Calculated properties

| Formula | Symmetry | System | Theory | Remark | Result | observed |
|---|---|---|---|---|---|---|
| (110)-oriented chalcopyrite copper gallium diselenide surface | - | 7.9 Å slab | DFT-HSE06 | - | conduction band minimum below the vacuum level 3.66 eV | CuGaSe2 (I-42d): electron affinity 4 eV |
| Sr₃Ga₂As₄ | C2/c | point defect V_As× (site 2 of 2), 36-atom supercell, referenced to the pure elements | DFT-PBEsol | - | E_form 2.23 eV | - |
| AlSb | P42/mnm | (110) surface, 13.3 Å film | DFT-HSE06 | - | surface energy σ 0.65 J/m² | - |
| Hf6CN5 | Cmmm | (010) surface, 20.4 Å film | DFT-HSE06 | - | density of states within about 0.2 eV of the Fermi energy 0.220 states/eV per atom | - |
| (110)-oriented Ta₂Nb₂Mn surface | I4/mmm | 8.9 Å slab | DFT-r2SCAN | - | vacuum work function 4.54 eV | - |
| (001)-oriented PtCuAl₄ surface | C2/m | 7.0 Å slab | DFT-r2SCAN | - | density of states within about 0.2 eV of the Fermi energy 0.403 states/eV per atom | - |
| YHf₅N₆ | C2/m | point defect V_N× (site 1 of 2), 36-site supercell | DFT-r2SCAN | - | density of states within about 0.4 eV of the Fermi energy 0.291 states/eV per atom | - |
| V₂MoAu | P4/mmm | point defect v_V×, 32-atom supercell, referenced to the pure elements | DFT-r2SCAN | - | E_form 1.88 eV | - |
| (010)-oriented Ti₃Ir₂CuGaAl₂ surface | Amm2 | 18.6 Å slab | DFT-HSE06 | - | theoretical energy band gap 0.00 eV | - |
| (112̄0)-oriented ScVB₄ surface | P6/mmm | 7.6 Å slab | HSE12 | doubtful: it includes the strain energy of another functional's geometry | surface energy σ 3.50 J/m² | - |
| BaPb₃SeS₃ | I4/mmm | - | DFT-HSE06 | - | heat of formation -0.98 eV atom⁻¹ | - |
| BaBiS2F | P4/nmm | (100) surface, 10.5 Å film | HISS+SOC | doubtful: it includes the strain energy of another functional's geometry | surface energy σ 0.53 J/m² | - |